Calculated properties

| crystal | space group | case | experiment | method | remark | result |
|---|---|---|---|---|---|---|
| yttrium vanadate (YVO₄) | I4₁/amd, no. 141 | (110) surface, 10.1 Å film | - | HSE06 | - | ionization potential 8.61 eV |
| BaSrRh₄Ge₄ | C2/m, no. 12 | (010) surface, 6.3 Å film | - | PBE | doubtful | DOS within ~0.2 eV of EF 0.511 states/eV per atom |
| bcc indium metal | - | (110) surface, 7.9 Å film | In (I4/mmm): mean surface energy 0.6 J/m² | PET-OMat-S (machine-learned potential) | - | surface energy σ 0.25 J/m2 |
| L10 AuCu | - | (110) surface, 6.1 Å film | - | LDA | - | work function 5.34 eV |
| L21 LuCu₂In | - | Ag dopant on a Cu site (Ag_Cu), 25% Ag | - | PBE | - | DOS within ~0.4 eV of EF 0.353 states/eV per atom |
| MnP-type palladium monogermanide | - | (010) surface, 3.6 Å film | - | r2SCAN+rVV10 | doubtful: it includes the strain energy of another functional's geometry | surface energy σ 1.22 J/m2 |
| alpha-stannous selenide | Pnma, no. 62 | 2D sheet, 4 layers | - | LAK | doubtful | electron band mass 1.81 mₑ |
| LiMgPdSn-type VFeCoSi | - | (110) surface, 4.0 Å film | - | PBE | - | work function 4.57 eV |
| rock-salt BaS | Fm-3m | - | - | WC | - | electron band mass 0.43 mₑ |
| ordered W₀.₅Mo₀.₅Te₂ | Pmma, no. 51 | 2D sheet, 1 layer | - | rev-vdW-DF2 | - | conduction band minimum below the vacuum level 3.89 eV |
| strontium disilicide (SrSi₂) | R-3m, no. 166 | - | - | PBEsol | - | DOS within ~0.2 eV of EF 0.225 states/eV per atom; average Fermi velocity 4.435 10⁵ m/s |
| lead zirconate titanate 50/50 (Pb₂ZrTiO₆) | Imm2, no. 44 | neutral Zr on the Ti site (Zr_Ti), 40-atom cell, from the pure elements | - | MACE-MPA-0 (machine-learned potential) | - | defect formation energy -0.52 eV |